Calculated properties

- cubic BaNbO₃(110): r²SCAN+rVV10 work function 3.06 eV